Computed values

r²SCAN run on hexagonal RhNb4S8 (space group P63/mmc, hexagonal) finished: reflectance at 450 nm = 40 %, reflectance at 550 nm = 34 %, reflectance at 633 nm = 37 %, reflectance at 650 nm = 37 %
r²SCAN run on tetragonal TiMo5Ga2 (space group P-4m2, tetragonal) finished: reflectance at 450 nm = 59 %, reflectance at 550 nm = 57 %, reflectance at 633 nm = 57 %, reflectance at 650 nm = 58 %
r²SCAN run on Y2MgRu3 (space group P63/mmc) finished: reflectance at 450 nm = 59 %, reflectance at 550 nm = 60 %, reflectance at 633 nm = 60 %, reflectance at 650 nm = 60 %
r²SCAN run on hexagonal BaAu2Ga3 (space group P6/mmm, hexagonal) finished: reflectance at 450 nm = 60 %, reflectance at 550 nm = 66 %, reflectance at 633 nm = 68 %, reflectance at 650 nm = 69 %
r2SCAN+rVV10 run on orthorhombic YbBi2 (space group Cmcm, orthorhombic) finished: reflectance at 450 nm = 54 %, reflectance at 550 nm = 59 %, reflectance at 633 nm = 63 %, reflectance at 650 nm = 64 %
r²SCAN run on monoclinic La3Ge4Si2 (space group C2/m, monoclinic) finished: reflectance at 450 nm = 51 %, reflectance at 550 nm = 63 %, reflectance at 633 nm = 65 %, reflectance at 650 nm = 66 %
r²SCAN run on orthorhombic Y3Ag5Al6 (space group Immm, orthorhombic) finished: reflectance at 450 nm = 52 %, reflectance at 550 nm = 58 %, reflectance at 633 nm = 62 %, reflectance at 650 nm = 62 %
r2SCAN+rVV10 run on monoclinic NiPdS4 (space group C2/c, monoclinic) finished: reflectance at 450 nm = 35 %, reflectance at 550 nm = 30 %, reflectance at 633 nm = 32 %, reflectance at 650 nm = 33 %
r²SCAN run on orthorhombic NiCu3Au4 (space group Pmmm, orthorhombic) finished: reflectance at 450 nm = 56 %, reflectance at 550 nm = 65 %, reflectance at 633 nm = 71 %, reflectance at 650 nm = 72 %
r²SCAN run on rhombohedral CaPd2Zn (space group R-3m, rhombohedral) finished: reflectance at 450 nm = 46 %, reflectance at 550 nm = 49 %, reflectance at 633 nm = 51 %, reflectance at 650 nm = 52 %
r²SCAN run on tetragonal ScGa2Al (space group P4/mmm, tetragonal) finished: reflectance at 450 nm = 70 %, reflectance at 550 nm = 69 %, reflectance at 633 nm = 63 %, reflectance at 650 nm = 63 %
r²SCAN run on orthorhombic IrPt2Zn8 (space group Immm, orthorhombic) finished: reflectance at 450 nm = 47 %, reflectance at 550 nm = 56 %, reflectance at 633 nm = 59 %, reflectance at 650 nm = 61 %